When the reaction Ta-O-H* + GaMe3 → Ta-O-GaMe2* + CH4 (next cycle's ligand exchange; following O-H* + TaCl5 → O-TaCl4* + HCl and then O-TaCl4* + H2O → O-TaCl3(OH)* + HCl and then O-TaCl3(OH)* + H2O → O-TaCl2(OH)2* + HCl and then O-TaCl2(OH)2* + H2O → O-TaCl(OH)3* + HCl and then O-TaCl(OH)3* + H2O → O-Ta(OH)4* + HCl; the grafted Ta is bonded to one O and one OH of the surface) on α-cristobalite SiO₂(101) with a single-silanol density of 4.9 nm⁻² (1.63 nm² cell) is calculated with r2SCAN+rVV10 (remark: other bonds change too), the newly formed Ga–O bond distance in the final state is 2.03 Å.
When the C-C pair (CO–CO) in α-Al₂O₃ (space group R3̄c) (charge 0, C1 symmetry, local vibrational mode: the only one, mainly a stretch of C-C) is calculated with DFT (r2SCAN), the E_kin(atom)/E_kin(mode) for the other of the two C atoms in the defect is 0.51, the KE(C)/KE(mode) for one of the defect's two C atoms is 0.47 and the tilt of the oscillation direction away from the c-axis for the other C atom of the defect complex is 36 degrees.
When SiH₃CH₃ adsorbed at Ni/Si-terminated NiSi(111) with 1.9 nm⁻² of pre-adsorbed dmap (1.54 nm² cell, dmap: 1-dimethylamino-2-propoxide) is calculated with rev-vdW-DF2 (remark: an adsorbed state may be short-lived; the layer has a lower arrangement that the search missed), the net Bader charge of the adsorbate is -0.03 e, the work-function difference between the surface with and without the adsorbate is 0.40 eV and the largest harmonic frequency of the adsorbed species is 3014 cm⁻¹.
We ran BEEF-vdW on rev-vdW-DF2 geometries on an ordered monolayer of the thiol C11H24S (R-SH → RS* + H*, R = undecyl, H* on a surface anion) on clean wz-ZnO(101̄0) surface (3.98 molecules per nm², 2 per cell) (remark: not checked against measurements) and found that its grafting energy per molecule from the vapour onto the ungrafted surface (favourable when negative) is -2.28 eV.
When Ar on Pt's site at the 1/2⟨110⟩ 60° dislocation in Pt (space group Fm-3m) (Burgers vector 1/2⟨110⟩, line along ⟨110⟩, glide plane (111), one defect per 8.3 Å of line) is calculated with DFT-PBEsol, the Ar nearest-neighbour distance at the dislocation core is 2.81 Å, the net charge of Ar at the dislocation core from Löwdin population analysis is 0.14 e, the distance of the lowest-energy site from the dislocation core centre is 2.4 Å and the excess Voronoi volume of the lowest-energy site, evaluated in the undecorated dislocation core is -1.8 %.
We ran DFT (r2SCAN) on Te on As's site next to a vacancy of Ga in zinc-blende GaAs (space group F-43m) (in its lowest form at each charge) (remark: the spin is unsure) and found that its acceptor level (0/−1) above Ev is 0.15 eV, its dε(0/-1)/dP, referenced to the VBM is -7 meV/GPa and its linear pressure coefficient of E_CBM − ε(0/-1) is 118 meV/GPa.
We ran harmonic transition-state theory on RPBE//rev-vdW-DF2 on the reaction CO* → C* + O* on Si-terminated NbSi2(10-12) precovered with 13.7 Si per nm² (1.53 nm² cell) (remark: the layer has a lower arrangement that the search missed; the surface itself rearranges) and found that its log10 of the backward rate constant in site⁻¹ s⁻¹ at 300 °C and unit coverages is -4.5 and its log10 of the reactive uptake coefficient per gas-surface collision at T = 300 °C is -8.0.
When the reaction Al(N(CH3)2)2(Cp)* → Al(N(CH3)2)2* + (Cp)* on Al/Cu-terminated θ-CuAl2(101) is calculated with harmonic transition-state theory on RPBE//rev-vdW-DF2 (remark: the saddle has no imaginary mode on a rigid slab), the log10 of the backward rate constant in site⁻¹ s⁻¹ at 300 °C and unit coverages is 10.0 and the log10 of the reactive uptake coefficient per gas-surface collision at T = 300 °C is -6.3.
When the product complex of the gas-phase abstraction Rh(MeCp)(chd) + O → Rh(cyclo[C(CH2)CHCHCHCH])(chd) + OH (triplet; chd: 1,3-cyclohexadiene) is calculated with r2SCAN-D4//ωB97X-D3(BJ) (remark: not checked against measurements), the relative enthalpy at 298 K (vs. separated reactants) is -230.6 kJ/mol.
We ran DD-r2SCAN on the vacancy-H pair (V(Ga)–Hᵢ) in monoclinic Ga₂O₃ (on the Ga site with 4 O neighbours at a mean 1.84 Å, net spin 2 μB at charge 0 and 1 μB at charge -1, in a metastable form at charge 0) (remark: one charge is never the lowest (negative U); the spin is unsure; the carrier changes its orbital on the way; the host also self-traps holes; from an extrapolated curve; such barriers missed their lab check, and real ones can be far lower) and found that its classical hole capture barrier at charge -1 from the configuration coordinate diagram is 0.05 eV.
When NH₃ adsorbed on the (211) face of rhodium after preadsorption of 1.7 C5H4CH3 groups per nm² (1.78 nm² cell) is calculated with r2SCAN+rVV10//rev-vdW-DF2 (remark: the same calculation in rev-vdW-DF2 missed its lab check on clean surfaces; the layer has a lower arrangement that the search missed; the slab's lower magnetic state isn't used), the adsorption energy, with more negative values meaning stronger binding is -1.08 eV.
When a Si atom (bonded to 4 O at 1.56 to 1.77 Å; 2.6 Å from the defect's centre; 3.9 Å into the amorphous SiO2 from the interface) at an O vacancy (charge +2; 4.8 Å into the amorphous SiO2 from the interface) in a stack of amorphous Al2O3 on amorphous SiO2 is calculated with HSE06 ΔSCF (remark: atoms' shifts narrowly missed their lab check; one small model of the interface; atoms move off their sites; the frozen core made Si's shifts 12% too large in test molecules), the Si 2p binding energy shift with respect to the same atom without the defect is 1.82 eV.
When the wet-chemical oxidation of the Si-Ge bond in SiGe (SiH(OH)₂-GeH₃ cluster) by F⁻-containing aqueous H₂O₂ (3 further explicit waters, etchant at 1 mol/L, its parts already together, multistep oxidation) is calculated with r2SCAN-D4/SMD//B3LYP-D4 (remark: this method missed its lab check; ωB97M-V's barriers for Ge and SiGe are far above those from measured etch rates), the ΔG‡ at 25 °C (maximum rise in G from the reactants or any prior minimum) is 32.3 kJ/mol and the log10 of the Eyring rate constant per bond (s⁻¹) at 25 °C and 1 M preassociated etchant is 7.1.
We ran DFT (r2SCAN) on the Be-O pair (BeC–OC) in diamond (C) (net spin 1 μB at charge -1 and 0 μB at charge -2) (remark: such energies were too low in their lab check) and found that its vertical transition energy for radiative electron capture, initial charge state -1 is 0.14 eV, its vertical photoionization energy for electron emission from charge state -2 is 0.54 eV, its Eem for hole capture at q = -2 (vertical, if radiative) is 3.82 eV and its vertical photoionization energy for hole emission from charge state -1 is 4.22 eV.
When Cd-site Nb (NbCd) in CdTe (net spin 1 μB at charge +2 and 2 μB at charge +1) is calculated with DFT (r2SCAN) (remark: one charge would lose its carrier to a band; such energies were too low in their lab check), the vertical transition energy for radiative electron capture, initial charge state +2 is 0.95 eV and the vertical photoionization energy for hole emission from charge state +2 is 0.22 eV.
We ran TASK on r2SCAN geometries on AlAs:Mg (F-43m, [Mg] = 1.4×10²¹ cm⁻³, 6.25% of the Al sublattice) (periodic array of neutral dopants, at the undoped r2SCAN lattice, no spin-orbit coupling) (remark: not checked against measurements) and found that its εv − εF for the undoped host with a jellium background at matched hole concentration is 0.231 eV.